We ran binary-encounter-Bethe (BEB) theory on Hartree-Fock orbitals with an ωB97M-V threshold on gaseous CoCp(CO)(OH2) (name: aqua(carbonyl)(cyclopentadienyl)cobalt) (remark: not checked against measurements; its ionization threshold is unsure; a ground state's spin is unsure) and found that its peak total electron-impact ionisation cross-section is 18.6 Å² and its electron kinetic energy at the ionisation cross-section peak (E_peak) is 83 eV.

When MgZnO2 in space group Pmc2₁ doped to 1.3×10²¹ cm⁻³ with Mo on the Mg sublattice (6.25% of sites) (ordered alloy, periodic array of neutral dopants, at the undoped r2SCAN lattice, site symmetry 1, no spin-orbit coupling) is calculated with r2SCAN (remark: not checked against measurements; another form is close in energy, and other methods may prefer it), the band center of the lowest majority-spin Mo d-derived CB state above the valence-band maximum is 2.82 eV, the low-energy edge of the first majority-spin molybdenum d level in the conduction band, referenced to the valence band top is 2.78 eV, the upper band edge of the lowest majority-channel Mo d state in the conduction band relative to the VBM is 2.96 eV, the electron filling of the lowest-lying majority-spin molybdenum d level within the conduction band is 100 % and the Mo character of the lowest majority spin Mo d-derived conduction-band level is 67 %.

We ran r2SCAN on HSE06 geometries on the C-C pair (C_N–C_B) in BN in F-43m (charge +1, spin 1/2, about Cs symmetry, nucleus: N with 4 B at 1.53 to 1.58 Å, 2.65 Å from the atom with the most spin) (remark: in a test radical the isotropic part was over 25% off the all-electron value) and found that its ¹⁴N isotropic hyperfine coupling constant is 2.31 MHz and its ¹⁴N dipolar HFCC A_dip (A∥ = A_iso + 2A_dip) is 2.00 MHz.

When MoI4(ads) → MoI3(ads) + I(ads) on Mo(110) at a NH precoverage of 10.7 nm⁻² (supercell area of 1.12 nm²) is calculated with harmonic transition-state theory on rev-vdW-DF2 (remark: this method missed its lab check on clean surfaces' barriers; the layer rearranges into a higher form than its reference, and a lower one may exist; the barrier may be far too high, as the path may not begin at the reactant's lowest pose; may be too fast, as any rise to the separated fragments isn't counted), the log₁₀ of the forward rate constant k_f (s⁻¹) at 200 °C is 7.8, the log₁₀ of the forward rate constant k_f (s⁻¹) at 300 °C is 8.7 and the log₁₀ of the forward rate constant k_f (s⁻¹) at 400 °C is 9.4.

When an Ag substitutional on Sr (Ag_Sr) in tausonite (TiSrO3) (Δμ_i = 0 for all elements, relative to the elemental phases) is calculated with HSE06 (remark: not checked against measurements), the formation energy with the Fermi level at midgap is 6.86 eV, the stable charge state q at midgap E_F is -1 e, the E_form at the VBM (q = +3) is 5.91 eV and the E_form at the VBM (q = -1) is 8.52 eV.

When the gas-phase ligand exchange NbH3Cl2 + AlH3 → NbH4Cl + AlH2Cl is calculated with CCSD(T)//ωB97X-D3(BJ) (remark: not checked against measurements), the H(products) − H(reactants) at 298 K is 53.6 kJ/mol.

We ran PBEsol on the band of the C-H stretch of CH bonded to Al and two C (mixed with the C-H stretch of CH bonded to two C; one mode per cell) at the reacting site after the step RuCp2 → Ru(C5H5)* + C5H5* on bare Al(111) (1.1 nm² cell) (remark: not checked against measurements; the product may have lower forms) and found that its IR band intensity per simulation cell (electric field along the surface normal) is 0.0 km/mol.

When the Lu + Ta system (two neutral atoms in free space) (state: lowest found, energy reference: free atoms) is calculated with scalar-relativistic ωB97M-V (remark: not checked against measurements; lacks spin-orbit coupling, which matters here), the potential energy of interaction with the atoms 1.1 Å apart is 155.1 eV, the potential energy of interaction with the atoms 1.2 Å apart is 96.14 eV, the potential energy of interaction with the atoms 1.3 Å apart is 60.52 eV, the potential energy of interaction with the atoms 1.4 Å apart is 37.80 eV, the potential energy of interaction with the atoms 1.5 Å apart is 23.24 eV and the potential energy of interaction with the atoms 1.6 Å apart is 14.08 eV.

We ran HSE06 on the S-C pair (S_Ge–C_Ge) in Ge (at the measured lattice, charge +1, spin 1/2, about C3v symmetry, nucleus: S with 3 Ge at 2.40 Å, part of the defect, 3.29 Å from the atom with the most spin) (remark: the isotropic part lacks core polarization) and found that its isotropic hyperfine parameter a for ³³S is 24.6 MHz and its anisotropic ³³S hyperfine parameter b (A∥ = a + 2b) is 1.42 MHz.

When interstitial Mo (Mo_i) in Zn4SeS3 in P-43m (ordered alloy) is calculated with r2SCAN with HSE06 band edges (remark: a lower state may be missing), the zero-phonon energy for hole capture at a centre of charge +1 is 1.58 eV, the Franck–Condon shift for hole capture at charge +1 is 0.31 eV, the average phonon energy ⟨ħω⟩ for hole trapping at a defect of charge +1 is 27 meV, the lower bound on the Huang–Rhys factor S for hole capture in charge state +1 is 11.5, the ΔE_b (classical, nonradiative hole capture, q = +1) is 1.27 eV and the full width at half maximum of the emission band at 300 K for hole capture at charge +1 is 0.31 eV.

When the P-Cd pair (P_N–Cd_Ga) in GaN (charge 0, spin 1/2, about Cs symmetry, nucleus: Ga with 3 N at 1.92 to 1.94 Å and 1 P at 2.22 Å, 2.22 Å from the atom with the most spin, mean of 2 alike) is calculated with PBEsol on HSE06 geometries, the ⁶⁹Ga quadrupole coupling constant is 9.57 MHz and the integrated spin magnetization in the atom's Voronoi volume is 0.008 electrons.

When bromine diffusion along the Σ5 (310)[001] symmetric tilt grain boundary in fcc rhodium is calculated with PBEsol (remark: the same calculation in r2SCAN missed its lab check), the substitutional Br energy relative to the most stable Br site there is 0.00 eV, the E(Br_Rh + V_Rh pair) − E(most stable Br state there) is 0.51 eV and the relative energy of the Br interstitial or interstitialcy, referenced to the most stable Br state there is 0.73 eV.

We ran harmonic transition-state theory on RPBE//rev-vdW-DF2 on the reaction CH2CHNCH2* → CH2CHNCH* + H* on Al-terminated NiAl(100) and found that its log₁₀ of the forward rate constant k_f (s⁻¹) at 200 °C is 2.9, its log₁₀ of the forward rate constant k_f (s⁻¹) at 300 °C is 4.7, its log₁₀ of the forward rate constant k_f (s⁻¹) at 400 °C is 5.9, its log10 of the reverse reaction rate per site in s⁻¹ at unit coverages and 300 °C is 7.2 and its common logarithm of the reaction probability per molecule striking the surface from the gas at 300 °C is 0.0.

When a C atom (in C2H5Zn; bonded to 2 H, C and Zn) of the adsorbed product of the step ZnEt2 → ZnEt* + Et* on clean InP(110) (coverage = 0.68/nm2) is calculated with r2SCAN ΔSCF on r2SCAN+rVV10 geometries (remark: its lab check passed, but had no case like this; the product may have lower forms), the C 1s binding energy (referenced to the vacuum level of the adsorbate-free surface, calibrated to one measured line) is 288.84 eV.

When an O atom (neighbours Zn at 2.11 Å (which has 5 O), In at 2.11 Å (5 O), Zn at 2.12 Å (5 O), In at 2.21 Å (6 O)) in amorphous In-Ga-Zn oxide (In:Ga:Zn = 5:1:3) (defect-free, quenched sample 5, 1 eV broadening, energy scale calibrated to ZnO's measured peak) is calculated with LAK with a full core hole on r2SCAN geometries (remark: such values missed their lab check; a learned potential made the glass), the O K-edge XANES onset energy at σ = 0.25 Mb is 531.15 eV, the O K-edge XAS centroid (528–548 eV) is 538.21 eV, the location of the 1st of 3 maxima in the O K-edge absorption cross-section is 534.1 eV, the E_peak (O K-edge XAS, 2nd of 3 peaks) is 537.7 eV and the energy of the 3rd of 3 absorption maxima at the oxygen K edge is 546.8 eV.

When 2H-MoS2 (P63/mmc) with Ti on 2% of the Mo sites (3.7×10²⁰ cm⁻³) (bulk layered crystal, periodic array of neutral dopants, at the undoped r2SCAN+rVV10 lattice, site symmetry -6m2) is calculated with r2SCAN+rVV10 (remark: not checked against measurements), the average Ti nearest-neighbor distance is 2.411 Å, the distance of Ti from the ideal lattice position is 0.00 Å and the mean nearest-neighbour distance at the substitution site in the pristine host is 2.405 Å.